Simulation summary

compound, space group, case, theory, remark, result
TaN, P-6m2, Au on N's site, DFT (r2SCAN), not checked against measurements; may not be converged with the cell's size, "Au impurity formation energy, referenced to bulk Au and N2 12.23 eV"
amorphous La2Si2O7, -, "one Kr atom, at one cell's lowest site, centred 2.49 Å from the nearest atom of the undisturbed glass, closest contact Kr to O 2.70 Å", r2SCAN+rVV10, not checked against measurements; a learned potential made the glass, "gas insertion energy E_ins (w.r.t. the free gas, negative for binding) 1.09 eV; zero-point energy correction to the solution energy 0.03 eV"
Ru2Al3, "I4/mmm, #139", "Al-site Bi, the lowest of the inequivalent sites, rich limits set by the pure elements or spontaneous vacancies, ignoring other compounds", RPBE on r2SCAN geometries, not checked against measurements, "solution energy of Bi under Ru-rich conditions, relative to bulk Bi 1.81 eV; solution energy of Bi under Al-rich conditions, relative to bulk Bi 2.93 eV"
Ti, P63/mmc, Zn interstitial defect (Zn_i), PBEsol on r2SCAN geometries, not checked against measurements; it pushes an atom of Ti off its site, Zn defect formation energy (reference: elemental bulk Zn) 1.88 eV
NbN, P-6m2, substitutional Sb impurity at the N site (Sb_N), PBEsol on r2SCAN geometries, not checked against measurements, "Sb impurity formation energy, referenced to bulk Sb and N2 10.09 eV"
W2C, P-31m, "Sb on C's site, the lowest of the inequivalent sites", RPBE on r2SCAN geometries, not checked against measurements, "defect formation energy of dissolved Sb, carbon chemical potential from diamond, Sb from its bulk 7.40 eV"
Ta4N3, I4/mmm, "substitutional Nb impurity at the Ta site (Nb_Ta), vacancy-ordered rock-salt structure, lowest-energy inequivalent site", optB86b-vdW on r2SCAN geometries, not checked against measurements, "Nb impurity formation energy, referenced to bulk Nb and bulk Ta -0.23 eV"
interstitial La in amorphous Ru50Ti50, -, "geometry-optimized from the largest cavities, site average", PBEsol on r2SCAN geometries, not checked against measurements; a learned potential made the glass, "solution energy with respect to elemental bulk La 1.26 eV; solution energy at the saddle point of the lowest-barrier hop, relative to bulk La 2.54 eV"
NbC, Fm-3m, "B bound to the Nb vacancy, 3 C around B, vacancy creation plus B insertion, α-boron and elemental Nb reservoirs", RPBE on rescaled r2SCAN geometries, "not checked against measurements; the defect's cell may have distorted, which slightly raises its energy", heat of solution without zero-point correction 4.32 eV
Ti2AlN, P63/mmc, interstitial Zn, DFT (r2SCAN), not checked against measurements, Zn defect formation energy (reference: elemental bulk Zn) 1.55 eV
one Ir interstitial in phosphorus-doped silica glass with one P per eight Si, -, "defect charge +1, EF at mid-gap, mean over cells (lowest-energy site in each)", DD-PBE0 on r2SCAN geometries, not checked against measurements; the glass is a bond-switching model, E_sol (ref. free Ir atom) -1.72 eV
Ti2CN, I41/amd, "interstitial Nb, an ordered alloy", RPBE on r2SCAN geometries, not checked against measurements; it pushes an atom of Ti off its site, Nb defect formation energy (reference: elemental bulk Nb) 8.63 eV
Ni2Si, Pnma, "S bound to the Ni vacancy, S at V_Ni, lowest-energy of the inequivalent Ni sites, CN = 8 Ni, one Si shifted from its own sublattice to an Ni site, E_f of V_Ni included, μ_S from S2 gas, μ_Ni from pure Ni", RPBE on rescaled r2SCAN geometries, not checked against measurements, heat of solution without zero-point correction 2.82 eV; ZPE-corrected solution energy (ZPE from r2SCAN) 2.85 eV
TiSi, Pnma, "Zn on Si's site, rich limits set by the pure elements or spontaneous vacancies, ignoring other compounds", optB86b-vdW on r2SCAN geometries, not checked against measurements, "solution energy of Zn under Ti-rich conditions, relative to bulk Zn -0.42 eV; solution energy of Zn under Si-rich conditions, relative to bulk Zn 1.13 eV"
"Pd interstitial in hydrogenated amorphous silicon carbonitride (a-SiCN:H, 39 at.% H)", -, "total cell charge 0, mean over cells of the lowest-energy site", r2SCAN+rVV10 on r2SCAN geometries, not checked against measurements; the glass is a bond-switching model, solution energy with respect to elemental bulk Pd 0.84 eV; E_sol (ref. free Pd atom) -3.60 eV
ZrB2, P6/mmm, Re interstitial defect (Re_i), RPBE on r2SCAN geometries, not checked against measurements; may not be converged with the cell's size; it pushes an atom of B off its site, Re defect formation energy (reference: elemental bulk Re) 10.56 eV
Nb4N3, I4/mmm, "substitutional In impurity at the Nb site (In_Nb), most stable of the symmetry-inequivalent sites", RPBE on r2SCAN geometries, not checked against measurements, "In impurity formation energy, referenced to bulk In and bulk Nb 3.59 eV"
TaSi2, P6222, "Bi on Si's site, rich limits set by the pure elements or spontaneous vacancies, ignoring other compounds", RPBE on r2SCAN geometries, not checked against measurements, "solution energy of Bi under Ta-rich conditions, relative to bulk Bi 2.79 eV; solution energy of Bi under Si-rich conditions, relative to bulk Bi 3.46 eV"
TiAl3, I4/mmm, "He trapped at a vacancy of Ti, He next to 12 Al, including the vacancy's formation, He taken from He gas, removed Ti referred to the pure element", PBEsol on rescaled r2SCAN geometries, not checked against measurements, heat of solution without zero-point correction 3.41 eV; ZPE-corrected solution energy (ZPE from r2SCAN) 3.49 eV
TiSi2, Cmcm, "substitutional Nb impurity at the Si site (Nb_Si), most stable of the symmetry-inequivalent sites, chemical-potential limits from the pure elements or the onset of spontaneous vacancies, other compounds neglected", DFT (r2SCAN), not checked against measurements, "solution energy of Nb under Ti-rich conditions, relative to bulk Nb 0.24 eV; solution energy of Nb under Si-rich conditions, relative to bulk Nb 0.95 eV"
interstitial Fe in amorphous Al2O3, -, "total cell charge 0, mean over cells of the lowest-energy site", HSE06 on r2SCAN geometries, not checked against measurements; a learned potential made the glass; an electronic state is unsure, E_sol (ref. free Fe atom) -0.30 eV
Ta2AlC, P63/mmc, Ge on Ta's site, optB86b-vdW on r2SCAN geometries, not checked against measurements, "Ge impurity formation energy, referenced to bulk Ge and bulk Ta 3.97 eV"
TiC, Fm-3m, "O trapped at a vacancy of C, O next to 6 Ti, including the vacancy's formation, O taken from H2O with release of H2, removed C referred to the pure element", PBEsol on rescaled r2SCAN geometries, not checked against measurements, heat of solution without zero-point correction -1.74 eV; ZPE-corrected solution energy (ZPE from r2SCAN) -1.96 eV
HfC, Fm-3m, "substitutional Al impurity at the Hf site (Al_Hf), chemical-potential range limited by precipitation of the pure elements or by vacancies forming spontaneously, without other compounds as competing phases", DFT (r2SCAN), not checked against measurements, "solution energy of Al under Hf-rich conditions, relative to bulk Al 3.27 eV; solution energy of Al under C-rich conditions, relative to bulk Al 1.83 eV"